According to Stillinger-Weber (force field), trigonal Hg3SSeTe (P3m1, no. 156) has a lowest optical phonon at the zone centre (negative if imaginary) of 21.20 cm⁻¹.
According to PBEsol, NaCl-type ThN (remark: without LO-TO splitting) has a highest zone-center phonon frequency of 371 cm⁻¹.
According to PBE, orthorhombic AlTaO4 (Cmmm, no. 65) (remark: doubtful: it includes the strain energy of another functional's geometry) has a formation energy of -2.83 eV per atom.
At the PET-MAD-S 1.6+D3(BJ) (machine-learned potential) level, CuAu-ordered GaAlN2 (P-4m2) (+1.5% uniaxial strain along [001]) shows an energy relative to the unstrained cell of 1.602 meV/atom and a uniaxial stress, positive in tension of 3.080 GPa.